First-principles data

## PbGe (F-43m), on the lattice of SnGe
r2SCAN+SOC results
density of states N(E) averaged over approximately E$_F$ ± 0.2 eV: 0.087 states/eV per atom

## HfTa$_2$Nb$_2$N$_5$ (I4mm), +0.75% biaxial strain in the (001) plane
DFT-PBE results
remark: doubtful
density of states N(E) averaged over approximately E$_F$ ± 0.2 eV: 0.375 states/eV per atom
elastic strain energy: 3.003 meV per atom

## orthorhombic SrCuO$_2$, -1% biaxial strain in the (001) plane
DFT-PBE results
density of states N(E) averaged over approximately E$_F$ ± 0.2 eV: 0.175 states/eV per atom
elastic strain energy: 1.899 meV per atom

## NbPtS$_2$Se$_2$ (C2/m), on the lattice of TiPtS2Se2
rev-vdW-DF2 results
density of states N(E) averaged over approximately E$_F$ ± 0.2 eV: 0.596 states/eV per atom

## PtPdCo$_2$Ge$_4$ (Pm)
DFT-r2SCAN results
density of states N(E) averaged over approximately E$_F$ ± 0.2 eV: 0.253 states/eV per atom

## SbVCl$_4$I$_4$ (Pmmm), +4.5% shear strain between [100] and [001]
r2SCAN+rVV10 results
density of states N(E) averaged over approximately E$_F$ ± 0.2 eV: 0.255 states/eV per atom
spin polarization P close to the Fermi level: 8.08 %
largest local spin magnetic moment μ$_{spin}$: 1.179 Bohr magnetons

## C54 TiGe$_2$ (Fddd)
DFT-PBEsol results
density of states N(E) averaged over approximately E$_F$ ± 0.2 eV: 0.373 states/eV per atom

## NbTi$_3$Si$_2$Ge$_2$ (Pmmm)
DFT-PBE results
density of states N(E) averaged over approximately E$_F$ ± 0.2 eV: 0.605 states/eV per atom

## CaHgBi (F-43m)
DFT (LDA) results
density of states N(E) averaged over approximately E$_F$ ± 0.2 eV: 0.680 states/eV per atom
average Fermi velocity: 4.793 10⁵ m/s

## HfTe2 (P-3m1)
PBE+D3(BJ) results
density of states N(E) averaged over approximately E$_F$ ± 0.2 eV: 0.296 states/eV per atom
average Fermi velocity: 5.088 10⁵ m/s

## WTiS2Se2 (P3m1)
PBE+D3(BJ) results
remark: doubtful
density of states N(E) averaged over approximately E$_F$ ± 0.2 eV: 0.214 states/eV per atom

## TiAl$_3$N$_4$ (P-43m)
DFT (LDA) results
density of states N(E) averaged over approximately E$_F$ ± 0.2 eV: 0.474 states/eV per atom
polycrystalline shear modulus in the Voigt-Reuss-Hill approximation: 96.15 GPa
modulus of elasticity (Hill average): 248.7 GPa
elastic stiffness constant C$_{11}$: 281.3 GPa
elastic stiffness constant C$_{12}$: 160.4 GPa
elastic stiffness constant C$_{44}$: 131.3 GPa

## IrPtAl$_2$ (P4/mmm)
WC results
density of states N(E) averaged over approximately E$_F$ ± 0.2 eV: 0.239 states/eV per atom
average Fermi velocity: 8.634 10⁵ m/s

## HfNbCN (P3m1)
DFT-r2SCAN results
density of states N(E) averaged over approximately E$_F$ ± 0.2 eV: 0.576 states/eV per atom
average Fermi velocity: 3.019 10⁵ m/s

## InPbS (R-3m)
rev-vdW-DF2 results
density of states N(E) averaged over approximately E$_F$ ± 0.2 eV: 0.548 states/eV per atom

## YFeS$_3$ (Pm-3m)
DFT-PBEsol results
density of states N(E) averaged over approximately E$_F$ ± 0.2 eV: 0.848 states/eV per atom
spin polarization P close to the Fermi level: -69.51 %

## ZrMoN$_2$ (R-3m), at 20 GPa
DFT-PBE results
density of states N(E) averaged over approximately E$_F$ ± 0.2 eV: 0.492 states/eV per atom
average Fermi velocity: 5.168 10⁵ m/s

## In2SbBr (P-6m2), on the lattice of In2AsBr
DFT (LDA) results
density of states N(E) averaged over approximately E$_F$ ± 0.2 eV: 0.395 states/eV per atom

## MoP (I41md)
DFT-PBE results
density of states N(E) averaged over approximately E$_F$ ± 0.2 eV: 0.617 states/eV per atom
average Fermi velocity: 3.913 10⁵ m/s

## Nb2WCN2 (P3m1), ε = +1.6% along [0001], all other strain components zero
DFT-PBEsol results
density of states N(E) averaged over approximately E$_F$ ± 0.2 eV: 0.167 states/eV per atom

## CoNiAl2 (P4/mmm)
DFT-PBE results
density of states N(E) averaged over approximately E$_F$ ± 0.2 eV: 0.500 states/eV per atom
spin polarization P close to the Fermi level: 17.49 %
largest local spin magnetic moment μ$_{spin}$: 0.509 Bohr magnetons

## Hf$_5$O$_4$N (R-3m)
revTPSS results
density of states N(E) averaged over approximately E$_F$ ± 0.2 eV: 0.366 states/eV per atom

## TiMo$_7$ (P2/m)
AM05 results
density of states N(E) averaged over approximately E$_F$ ± 0.2 eV: 0.529 states/eV per atom

## Hg$_2$TeS (P4/mmm), on the lattice of In2TeS
PW91 results
remark: doubtful
density of states N(E) averaged over approximately E$_F$ ± 0.2 eV: 0.800 states/eV per atom
average Fermi velocity: 4.386 10⁵ m/s